Within rev-vdW-DF2, the reaction Ir(cod)(Cp)* → Ir(Cp)* + cod* on Ir(211) precovered with 7.7 O per nm² (1.82 nm² cell, cod: 1,5-cyclooctadiene) is found to have a Ir-C distance in the transition state (breaking bond) of 2.89 Å, a magnitude of the transition state's imaginary frequency (rigid slab) of 55 cm-1, a net Bader charge on the adsorbate in the transition state of 1.16 e and a zero-point correction to the forward barrier of -0.01 eV. Within HSE06 hybrid DFT, interstitial H in amorphous In-Ti oxide (In:Ti = 5:1) (155-atom sample no. 2, Fermi level at the conduction band minimum, against ½H2) (remark: a learned potential made the glass; the activation energy is too high, to judge by measurements on In-Ga-Zn oxides) is found to have a lowest formation energy plus long-range migration barrier (charge +1) of 0.24 eV.